Computed values

[r2SCAN meta-GGA] Hf5Nb13Sn8C12 (P2/m), no spin: average volume per atom = 15 Å3/atom
[r2SCAN meta-GGA] O₆₄PoSr₁₆Te₁₅ (P2): average volume per atom = 15 Å3/atom
[r2SCAN meta-GGA] N₆ScSr₂W₂ (I4/mmm): average volume per atom = 14 Å3/atom
[r2SCAN meta-GGA] Ag₄Ga₃Sc₈Sn (Pm-3m): average volume per atom = 20 Å3/atom